r²SCAN run on C2 P1 Se1 Zr4 (P-6m2, no. 187), keeping the Ti4C2PSe lattice finished: bulk modulus = 383 GPa